At the HSE06+D3(BJ) level, the W_Hf defect near the amorphous HfO2/1L WS2 interface (at a depth of 5.7 Å in amorphous HfO2 from interface 1, 6-fold coordinated by O) (remark: one site in one model; this method missed its lab check) shows a defect effective U parameter centered on charge state +1 of 0.70 eV. At the HSE level, C on Si's site near the interface of SiO2 on the polar faces of 4H-SiC (2.1 Å into the amorphous SiO2 from interface 1, the Si face, (0001), of 4H-SiC against SiO2, at a site bonded to 4 O, Fermi level at the VBM of 4H-SiC, against graphite and Si) (remark: one site in one model; includes a wider rearrangement of the stack; not checked against measurements) shows an E_f (q = 0) of 6.54 eV. According to LAK on r2SCAN geometries, an In atom (bonded to 6 O; 3.83 Å from the defect) at two interstitial H from a split H2 (charge 0; as one H on metal and a hydroxyl; the metals nearest to either H are In at 1.9 Å, Zn at 2.4 Å, Zn at 2.4 Å, Zn at 2.5 Å and Zn at 2.5 Å) in amorphous In-Ga-Zn oxide (In:Ga:Zn = 2:1:2) (remark: such values missed their lab check, which had only other elements; a learned potential made the glass; the sign means little, as η is near 1) has a C_Q(¹¹⁵In) of -97 MHz. According to transition-state theory on r2SCAN+rVV10, the reaction O-H* + ZnEt2 → O-ZnEt* + C2H6 (first ligand exchange) on 4H-polytype SiC(0001) carrying one OH on every surface Si atom (slab area 0.98 nm² per cell) (remark: this method missed its lab check on barriers; on the hexagonally stacked one of this polytype's two terraces) has a decadic logarithm of the unimolecular rate constant (s⁻¹) for reaction of the adsorbed complex at 100 °C of 7.2, a decadic logarithm of the unimolecular rate constant (s⁻¹) for reaction of the adsorbed complex at 200 °C of 8.2, a decadic logarithm of the unimolecular rate constant (s⁻¹) for reaction of the adsorbed complex at 300 °C of 8.9 and a decadic logarithm of the unimolecular rate constant (s⁻¹) for reaction of the adsorbed complex at 400 °C of 9.4.